r2SCAN meta-GGA predicts that delta-TiH₂(111) surface (thickness t = 10.1 Å) has a workfunction of 4.09 eV.